First-principles data

Crystal  Symmetry  System  Theory  Remark  Result
CaY$_2$Cu$_6$(10$\bar{1}$0) surface  P6/mmm  6.3 Å thick layer  r2SCAN+SOC  doubtful  density of states within about 0.2 eV of the Fermi energy 0.736 states/eV per atom
ZrCuSi2  P4/nmm  (100) surface, 5.5 Å film  DFT (LDA)  -  density of states within about 0.2 eV of the Fermi energy 0.551 states/eV per atom
In$_3$Ga$_4$P$_3$As$_4$  R3m  neutral antisite In on the Ga sublattice (site 4 of 4), vs. pure elements, 42 atoms/cell  DFT-PBEsol  doubtful: it relaxed to a cell whose proportions differ from the given one's by over 8%  E$_f$ 0.30 eV
FeNiAs  P31m  neutral H at an interstitial site, vs. pure elements, 27 atoms/cell  BEEF-vdW  not the ground state; doubtful: it includes the strain energy of another functional's geometry  E$_f$ 1.09 eV
ScZr$_2$Fe  P4mm  Hf atom occupying a Zr lattice site (13-fold site), 1 in every 16 substituted  DFT (r2SCAN)  -  density of states within about 0.4 eV of the Fermi energy 0.827 states/eV per atom
B2 PdCu  Pm$\bar{3}$m  -  DFT (r2SCAN)  doubtful: the average over energy may be far from the value at the Fermi level itself, and can even change the other way  density of states within about 0.4 eV of the Fermi energy 1.009 states/eV per atom
Na3Cu2SbO6  C2/m  Ag substituting for Cu, 1 in 6  DFT-PBEsol  not the ground state  calculated HOMO-LUMO energy gap ΔE$_{HL}$ 0.352 eV
OsTlO$_3$  R$\bar{3}$  -  DFT-PBEsol  -  average volume per atom 16.4 Å³/atom
Rb$_2$P$_2$MnS$_6$(010) surface  P2$_1$/c  12.2 Å thick layer  DFT (r2SCAN)  -  surface energy 0.15 J m-2
ordered In$_{0.5}$Ga$_{0.5}$P$_{0.75}$As$_{0.25}$(010) surface  Cm  4.0 Å thick layer  DFT (r2SCAN)  -  ionization potential (IP) 5.81 eV
Hf$_5$TaC$_2$  P3m1  -  HISS  -  density of states within about 0.4 eV of the Fermi energy 0.523 states/eV per atom
MgHf2C  R3m  B substituting for C, 1 in 7  r2SCAN+SOC  doubtful: it includes the strain energy of another functional's geometry  substitutional energy 1.20 eV